Relaxed structures from a DFT study of the reaction In(CH3)2* + H* → InCH3* + CH4(g) (elimination from an adsorbed fragment; the group's CH3 leaves with the other site's H) at two bonded surface atoms (Al-H and N-In(CH3)2) on otherwise clean AlN(10-10)

They can include metastable forms, forms that only their symmetry keeps from distorting, and reference structures, such as a clean host or a free molecule. Many lattices were held, and may come from another functional. Learned potentials proposed many of the starting structures, and made any amorphous part.

A slab (48 Al, 2 C, 23 H, 1 In and 48 N atoms), relaxed in r2SCAN+rVV10 with the first 48 atoms held:
122
Lattice="12.4152 0 0 0 9.9456 0 0 0 25" pbc="T T F"
H 0 4.48 6
H 3.104 4.48 6
H 6.208 4.48 6
H 9.311 4.48 6
H 0 9.453 6
H 3.104 9.453 6
H 6.208 9.453 6
H 9.311 9.453 6
H 0 2.213 6.542
H 3.104 2.213 6.542
H 6.208 2.213 6.542
H 9.311 2.213 6.542
H 0 7.186 6.542
H 3.104 7.186 6.542
H 6.208 7.186 6.542
H 9.311 7.186 6.542
Al 0 0 7.501
Al 3.104 0 7.501
Al 6.208 0 7.501
Al 9.311 0 7.501
N 0 1.898 7.501
N 3.104 1.898 7.501
N 6.208 1.898 7.501
N 9.311 1.898 7.501
Al 0 4.973 7.501
Al 3.104 4.973 7.501
Al 6.208 4.973 7.501
Al 9.311 4.973 7.501
N 0 6.871 7.501
N 3.104 6.871 7.501
N 6.208 6.871 7.501
N 9.311 6.871 7.501
Al 1.552 2.486 8.397
Al 4.656 2.486 8.397
Al 7.76 2.486 8.397
Al 10.863 2.486 8.397
N 1.552 4.385 8.397
N 4.656 4.385 8.397
N 7.76 4.385 8.397
N 10.863 4.385 8.397
Al 1.552 7.459 8.397
Al 4.656 7.459 8.397
Al 7.76 7.459 8.397
Al 10.863 7.459 8.397
N 1.552 9.357 8.397
N 4.656 9.357 8.397
N 7.76 9.357 8.397
N 10.863 9.357 8.397
N 1.562 1.882 10.189
N 4.659 1.877 10.174
N 7.764 1.871 10.164
N 10.859 1.882 10.181
Al 1.552 4.928 10.207
Al 4.645 4.935 10.177
Al 7.77 4.936 10.176
Al 10.853 4.925 10.213
N 1.551 6.842 10.18
N 4.651 6.845 10.174
N 7.76 6.843 10.173
N 10.862 6.837 10.18
Al 1.552 9.916 10.197
Al 4.653 9.921 10.19
Al 7.766 9.917 10.19
Al 10.863 9.915 10.195
N 6.209 4.349 11.021
Al 9.312 7.446 11.045
Al 12.412 7.45 11.046
Al 3.099 7.459 11.04
Al 6.208 7.477 11.013
Al -0.001 2.476 11.051
Al 3.128 2.473 11.075
Al 6.221 2.452 11.071
Al 9.29 2.472 11.072
N 3.118 4.364 11.11
N 9.285 4.365 11.125
N 12.412 4.361 11.105
N 0.001 9.337 11.086
N 3.103 9.344 11.088
N 6.207 9.346 11.066
N 9.315 9.329 11.079
Al 6.212 4.93 12.774
N 6.208 6.82 12.836
N 0.006 1.854 12.89
N 3.128 1.872 12.913
N 6.228 1.87 12.853
N 9.309 1.864 12.867
N 3.107 6.821 12.878
N 9.298 6.796 12.888
N 12.411 6.816 12.884
Al 6.212 9.933 12.93
Al 9.317 9.912 12.942
Al 3.112 4.926 12.965
Al 9.268 4.896 13.006
Al 12.404 4.916 12.98
Al 0 9.896 12.959
Al 3.105 9.913 12.961
Al 1.561 2.593 13.53
Al 10.852 2.58 13.522
Al 1.551 7.565 13.515
Al 4.663 7.587 13.475
Al 7.753 7.581 13.478
Al 10.852 7.556 13.517
Al 4.702 2.488 13.712
N 1.563 4.348 13.746
N 4.723 4.37 13.717
N 1.555 9.313 13.723
N 4.667 9.326 13.706
N 7.759 9.315 13.68
N 10.86 9.306 13.718
Al 7.775 2.417 13.817
N 7.642 4.325 13.794
N 10.841 4.334 13.755
H 5.096 2.384 15.381
In 6.114 4.189 15.473
C 7.88 1.873 15.747
H 8.901 1.471 15.858
H 7.209 1.038 15.968
H 7.796 2.591 16.577
C 6.122 4.995 17.453
H 5.308 5.71 17.574
H 7.076 5.483 17.65
H 5.984 4.168 18.15

A slab (48 Al, 2 C, 23 H, 1 In and 48 N atoms), relaxed in r2SCAN+rVV10 with the first 48 atoms held:
122
Lattice="12.4152 0 0 0 9.9456 0 0 0 25" pbc="T T F"
H 0 4.48 6
H 3.104 4.48 6
H 6.208 4.48 6
H 9.311 4.48 6
H 0 9.453 6
H 3.104 9.453 6
H 6.208 9.453 6
H 9.311 9.453 6
H 0 2.213 6.542
H 3.104 2.213 6.542
H 6.208 2.213 6.542
H 9.311 2.213 6.542
H 0 7.186 6.542
H 3.104 7.186 6.542
H 6.208 7.186 6.542
H 9.311 7.186 6.542
Al 0 0 7.501
Al 3.104 0 7.501
Al 6.208 0 7.501
Al 9.311 0 7.501
N 0 1.898 7.501
N 3.104 1.898 7.501
N 6.208 1.898 7.501
N 9.311 1.898 7.501
Al 0 4.973 7.501
Al 3.104 4.973 7.501
Al 6.208 4.973 7.501
Al 9.311 4.973 7.501
N 0 6.871 7.501
N 3.104 6.871 7.501
N 6.208 6.871 7.501
N 9.311 6.871 7.501
Al 1.552 2.486 8.397
Al 4.656 2.486 8.397
Al 7.76 2.486 8.397
Al 10.863 2.486 8.397
N 1.552 4.385 8.397
N 4.656 4.385 8.397
N 7.76 4.385 8.397
N 10.863 4.385 8.397
Al 1.552 7.459 8.397
Al 4.656 7.459 8.397
Al 7.76 7.459 8.397
Al 10.863 7.459 8.397
N 1.552 9.357 8.397
N 4.656 9.357 8.397
N 7.76 9.357 8.397
N 10.863 9.357 8.397
N 1.554 1.879 10.183
N 4.66 1.878 10.18
N 7.768 1.868 10.163
N 10.858 1.881 10.178
Al 1.551 4.933 10.208
Al 4.648 4.938 10.177
Al 7.771 4.939 10.177
Al 10.853 4.928 10.212
N 1.554 6.843 10.184
N 4.652 6.846 10.172
N 7.758 6.845 10.172
N 10.861 6.839 10.182
Al 1.549 9.91 10.196
Al 4.653 9.918 10.19
Al 7.769 9.911 10.191
Al 10.861 9.914 10.196
Al 3.11 2.478 11.046
N 6.208 4.338 11.026
Al 3.106 7.456 11.049
Al 6.207 7.48 11.019
Al 6.238 2.445 11.062
Al 9.293 2.474 11.075
Al 12.407 2.477 11.051
N -0.001 4.363 11.104
N 3.121 4.367 11.117
N 9.287 4.367 11.118
Al 9.308 7.448 11.054
Al 12.411 7.45 11.05
N 0 9.337 11.087
N 3.103 9.341 11.087
N 9.316 9.33 11.078
N 6.205 9.354 11.068
Al 6.224 4.919 12.779
N 6.196 6.809 12.814
N 0 1.853 12.887
N 3.114 1.87 12.889
N 6.242 1.873 12.881
N 9.301 1.87 12.859
N 3.119 6.824 12.899
N 9.297 6.798 12.893
N 12.413 6.819 12.89
Al 6.219 9.922 12.941
Al 9.305 9.914 12.946
Al 3.11 4.934 12.982
Al 9.277 4.901 12.998
Al 12.403 4.917 12.981
Al 3.108 9.903 12.954
Al 12.41 9.895 12.959
Al 1.549 2.592 13.526
Al 4.691 2.558 13.511
Al 10.842 2.574 13.527
Al 7.736 7.549 13.51
Al 1.552 7.569 13.523
Al 4.682 7.585 13.511
Al 10.848 7.56 13.522
N 1.562 4.344 13.746
N 1.556 9.319 13.722
N 4.665 9.333 13.709
N 7.756 9.29 13.667
N 10.856 9.31 13.717
N 10.845 4.331 13.75
N 4.726 4.352 13.769
N 7.663 4.352 13.799
Al 7.795 2.449 13.879
In 6.242 4.731 15.54
H 8.835 1.046 15.745
C 8.039 1.803 15.731
H 7.161 7.439 15.807
H 5.406 7.453 15.84
H 7.159 1.301 16.149
C 6.283 6.847 16.114
H 8.32 2.589 16.443
H 5.881 3.478 16.654
H 6.306 6.865 17.208

A slab (48 Al, 2 C, 23 H, 1 In and 48 N atoms), relaxed in r2SCAN+rVV10 with the first 48 atoms held:
122
Lattice="12.4152 0 0 0 9.9456 0 0 0 25" pbc="T T F"
H 0 4.48 6
H 3.104 4.48 6
H 6.208 4.48 6
H 9.311 4.48 6
H 0 9.453 6
H 3.104 9.453 6
H 6.208 9.453 6
H 9.311 9.453 6
H 0 2.213 6.542
H 3.104 2.213 6.542
H 6.208 2.213 6.542
H 9.311 2.213 6.542
H 0 7.186 6.542
H 3.104 7.186 6.542
H 6.208 7.186 6.542
H 9.311 7.186 6.542
Al 0 0 7.501
Al 3.104 0 7.501
Al 6.208 0 7.501
Al 9.311 0 7.501
N 0 1.898 7.501
N 3.104 1.898 7.501
N 6.208 1.898 7.501
N 9.311 1.898 7.501
Al 0 4.973 7.501
Al 3.104 4.973 7.501
Al 6.208 4.973 7.501
Al 9.311 4.973 7.501
N 0 6.871 7.501
N 3.104 6.871 7.501
N 6.208 6.871 7.501
N 9.311 6.871 7.501
Al 1.552 2.486 8.397
Al 4.656 2.486 8.397
Al 7.76 2.486 8.397
Al 10.863 2.486 8.397
N 1.552 4.385 8.397
N 4.656 4.385 8.397
N 7.76 4.385 8.397
N 10.863 4.385 8.397
Al 1.552 7.459 8.397
Al 4.656 7.459 8.397
Al 7.76 7.459 8.397
Al 10.863 7.459 8.397
N 1.552 9.357 8.397
N 4.656 9.357 8.397
N 7.76 9.357 8.397
N 10.863 9.357 8.397
N 1.551 1.878 10.18
N 4.659 1.879 10.179
N 7.769 1.868 10.161
N 10.855 1.882 10.18
Al 1.552 4.935 10.209
Al 4.647 4.939 10.176
Al 7.771 4.941 10.177
Al 10.853 4.927 10.213
N 1.56 6.844 10.189
N 4.651 6.843 10.17
N 7.757 6.847 10.174
N 10.865 6.839 10.179
Al 1.55 9.908 10.196
Al 4.652 9.916 10.19
Al 7.768 9.912 10.189
Al 10.861 9.916 10.196
Al 3.107 2.479 11.041
N 6.208 4.338 11.026
Al 0.001 7.45 11.05
Al 6.197 7.479 11.023
Al 9.313 7.451 11.043
Al 6.239 2.445 11.056
Al 9.29 2.473 11.078
Al 12.406 2.477 11.05
N 3.121 4.369 11.119
N 9.284 4.366 11.122
N 12.414 4.363 11.105
Al 3.117 7.452 11.066
N -0.001 9.337 11.085
N 3.102 9.337 11.081
N 9.315 9.334 11.081
N 6.208 9.354 11.063
Al 6.215 4.921 12.776
N 6.187 6.811 12.815
N 3.104 1.863 12.874
N 6.254 1.873 12.871
N 9.292 1.877 12.87
N 12.411 1.854 12.885
N 0.002 6.819 12.89
N 3.138 6.826 12.923
N 9.31 6.798 12.877
Al 3.11 9.896 12.943
Al 6.218 9.92 12.932
Al 3.111 4.931 12.987
Al 9.276 4.905 13.001
Al 12.403 4.918 12.983
Al 9.302 9.918 12.953
Al 12.41 9.896 12.957
Al 4.688 2.523 13.493
Al 1.547 2.589 13.521
Al 10.84 2.576 13.53
Al 7.746 7.546 13.463
Al 1.559 7.566 13.525
Al 10.854 7.564 13.518
Al 4.697 7.586 13.609
N 1.561 4.341 13.749
N 1.556 9.319 13.716
N 7.751 9.279 13.673
N 10.855 9.313 13.716
N 4.667 9.353 13.697
N 4.722 4.312 13.763
N 10.843 4.333 13.753
N 7.651 4.381 13.82
Al 7.784 2.465 13.888
In 6.154 4.765 15.522
H 4.425 6.893 15.553
H 6.031 7.739 15.583
H 8.728 0.987 15.742
C 8.001 1.809 15.738
C 5.483 6.843 15.903
H 7.092 1.395 16.188
H 8.364 2.584 16.425
H 6.037 3.636 16.802
H 5.345 6.979 16.981

A slab (48 Al, 2 C, 23 H, 1 In and 48 N atoms), relaxed in r2SCAN+rVV10 with the first 48 atoms held:
122
Lattice="12.4152 0 0 0 9.9456 0 0 0 25" pbc="T T F"
H 0 4.48 6
H 3.104 4.48 6
H 6.208 4.48 6
H 9.311 4.48 6
H 0 9.453 6
H 3.104 9.453 6
H 6.208 9.453 6
H 9.311 9.453 6
H 0 2.213 6.542
H 3.104 2.213 6.542
H 6.208 2.213 6.542
H 9.311 2.213 6.542
H 0 7.186 6.542
H 3.104 7.186 6.542
H 6.208 7.186 6.542
H 9.311 7.186 6.542
Al 0 0 7.501
Al 3.104 0 7.501
Al 6.208 0 7.501
Al 9.311 0 7.501
N 0 1.898 7.501
N 3.104 1.898 7.501
N 6.208 1.898 7.501
N 9.311 1.898 7.501
Al 0 4.973 7.501
Al 3.104 4.973 7.501
Al 6.208 4.973 7.501
Al 9.311 4.973 7.501
N 0 6.871 7.501
N 3.104 6.871 7.501
N 6.208 6.871 7.501
N 9.311 6.871 7.501
Al 1.552 2.486 8.397
Al 4.656 2.486 8.397
Al 7.76 2.486 8.397
Al 10.863 2.486 8.397
N 1.552 4.385 8.397
N 4.656 4.385 8.397
N 7.76 4.385 8.397
N 10.863 4.385 8.397
Al 1.552 7.459 8.397
Al 4.656 7.459 8.397
Al 7.76 7.459 8.397
Al 10.863 7.459 8.397
N 1.552 9.357 8.397
N 4.656 9.357 8.397
N 7.76 9.357 8.397
N 10.863 9.357 8.397
N 1.543 1.871 10.168
N 4.665 1.873 10.173
N 7.765 1.872 10.17
N 10.859 1.877 10.179
Al 1.549 4.949 10.187
Al 4.664 4.945 10.184
Al 7.753 4.94 10.207
Al 10.864 4.934 10.205
N 4.654 6.842 10.171
N 7.748 6.846 10.185
N 10.866 6.843 10.182
N 1.56 6.85 10.183
Al 1.549 9.902 10.19
Al 4.661 9.903 10.192
Al 7.759 9.904 10.191
Al 10.861 9.908 10.194
Al 3.103 2.468 11.009
Al 6.225 2.481 11.043
Al 12.41 2.479 11.032
Al 0.005 7.449 11.047
Al 9.303 7.447 11.047
Al 9.301 2.478 11.056
N 0.016 4.366 11.115
N 3.104 4.355 11.066
N 6.19 4.365 11.111
N 9.312 4.363 11.097
Al 6.182 7.444 11.088
Al 3.13 7.459 11.072
N 3.1 9.34 11.063
N 6.213 9.331 11.067
N 9.314 9.335 11.082
N 12.412 9.335 11.086
N 3.083 1.846 12.824
N 6.246 1.85 12.852
N 9.304 1.853 12.887
N 12.409 1.859 12.866
Al 3.116 4.954 12.86
N 0.012 6.821 12.898
N 3.125 6.834 12.882
N 6.166 6.831 12.903
N 9.313 6.821 12.884
Al 3.114 9.884 12.92
Al 6.204 9.879 12.92
Al 9.308 9.891 12.944
Al 12.413 9.896 12.949
Al 0.009 4.93 12.988
Al 6.198 4.943 12.987
Al 9.302 4.923 12.969
Al 4.664 2.479 13.465
Al 1.552 2.564 13.479
Al 10.855 2.591 13.511
Al 7.735 7.545 13.515
Al 1.578 7.585 13.5
Al 10.862 7.569 13.518
Al 7.761 2.579 13.605
N 10.871 4.339 13.746
N 7.748 4.35 13.739
N 1.555 9.335 13.712
N 7.759 9.3 13.707
N 10.863 9.321 13.725
N 4.656 9.385 13.684
N 1.613 4.332 13.788
N 4.602 4.26 13.772
Al 4.654 7.568 13.868
H 7.712 1.042 15.19
H 7.773 2.869 15.722
In 3.282 4.229 15.771
C 4.616 6.957 15.764
C 7.728 1.802 15.998
H 5.23 6.071 15.979
H 3.589 6.756 16.124
H 4.97 7.751 16.433
H 8.61 1.584 16.599
H 6.817 1.653 16.578

A slab (48 Al, 1 C, 19 H, 1 In and 48 N atoms), relaxed in r2SCAN+rVV10 with the first 48 atoms held:
117
Lattice="12.4152 0 0 0 9.9456 0 0 0 25" pbc="T T F"
H 0 4.48 6
H 3.104 4.48 6
H 6.208 4.48 6
H 9.311 4.48 6
H 0 9.453 6
H 3.104 9.453 6
H 6.208 9.453 6
H 9.311 9.453 6
H 0 2.213 6.542
H 3.104 2.213 6.542
H 6.208 2.213 6.542
H 9.311 2.213 6.542
H 0 7.186 6.542
H 3.104 7.186 6.542
H 6.208 7.186 6.542
H 9.311 7.186 6.542
Al 0 0 7.501
Al 3.104 0 7.501
Al 6.208 0 7.501
Al 9.311 0 7.501
N 0 1.898 7.501
N 3.104 1.898 7.501
N 6.208 1.898 7.501
N 9.311 1.898 7.501
Al 0 4.973 7.501
Al 3.104 4.973 7.501
Al 6.208 4.973 7.501
Al 9.311 4.973 7.501
N 0 6.871 7.501
N 3.104 6.871 7.501
N 6.208 6.871 7.501
N 9.311 6.871 7.501
Al 1.552 2.486 8.397
Al 4.656 2.486 8.397
Al 7.76 2.486 8.397
Al 10.863 2.486 8.397
N 1.552 4.385 8.397
N 4.656 4.385 8.397
N 7.76 4.385 8.397
N 10.863 4.385 8.397
Al 1.552 7.459 8.397
Al 4.656 7.459 8.397
Al 7.76 7.459 8.397
Al 10.863 7.459 8.397
N 1.552 9.357 8.397
N 4.656 9.357 8.397
N 7.76 9.357 8.397
N 10.863 9.357 8.397
N 1.543 1.871 10.167
N 4.661 1.872 10.17
N 7.765 1.873 10.17
N 10.862 1.875 10.176
Al 1.55 4.949 10.187
Al 4.664 4.947 10.186
Al 7.753 4.942 10.208
Al 10.864 4.936 10.206
N 1.56 6.85 10.182
N 4.656 6.843 10.172
N 7.748 6.846 10.186
N 10.864 6.844 10.184
Al 1.549 9.902 10.189
Al 4.661 9.901 10.193
Al 7.759 9.901 10.193
Al 10.861 9.906 10.195
Al 3.101 2.468 11.01
Al 6.216 2.482 11.029
Al 9.31 2.479 11.043
Al 12.411 2.479 11.034
Al 0.005 7.45 11.048
N 0.016 4.365 11.113
N 3.105 4.355 11.067
N 6.192 4.366 11.116
N 9.31 4.364 11.101
Al 6.183 7.443 11.093
Al 9.302 7.447 11.052
Al 3.129 7.459 11.074
N 3.099 9.339 11.061
N 6.213 9.33 11.069
N 9.313 9.334 11.084
N 12.412 9.336 11.084
N 3.081 1.845 12.823
N 6.234 1.846 12.837
N 9.315 1.85 12.873
N 12.409 1.858 12.868
Al 3.114 4.952 12.864
N 0.011 6.82 12.897
N 3.126 6.833 12.883
N 6.172 6.83 12.912
N 9.309 6.821 12.892
Al 3.112 9.883 12.918
Al 6.204 9.879 12.927
Al 12.413 9.895 12.948
Al 0.011 4.929 12.987
Al 6.193 4.943 12.998
Al 9.306 4.924 12.978
Al 9.308 9.891 12.952
Al 4.659 2.477 13.469
Al 1.552 2.563 13.484
Al 7.762 2.585 13.512
Al 10.858 2.59 13.518
Al 1.578 7.583 13.502
Al 7.735 7.558 13.526
Al 10.863 7.568 13.524
N 7.748 4.333 13.749
N 10.873 4.339 13.744
N 1.554 9.333 13.708
N 7.758 9.314 13.714
N 10.865 9.319 13.721
N 4.653 9.384 13.681
N 1.61 4.331 13.785
N 4.601 4.257 13.774
Al 4.652 7.569 13.874
In 3.301 4.247 15.79
C 4.626 6.975 15.773
H 5.234 6.089 16.004
H 3.606 6.802 16.165
H 5.007 7.784 16.41
